DFT results

crystal; system; functional; remark; shortest N-C bond distance [Å]; max. N-C bond distance [Å]; r(N-Hf) [Å]; d(H···A) of the H-bond accepted from O [Å]; perpendicular height above the outermost heavy atom of the adsorbate-free substrate [Å]
dried amorphous SiO2, with strained, exposed Si and 1.4 free OH per nm²; "N atom (bonded to 2 C and Hf; accepting an H bond from O) of intact adsorbed Hf(NEtMe)4, coverage 0.69 per nm²"; r2SCAN+rVV10; "one small patch, and a learned potential made the glass; the surface is metastable, as it has a lower form; at best metastable, as a reacted form is lower"; 1.47; 1.48; 2.07; 1.92; 0.6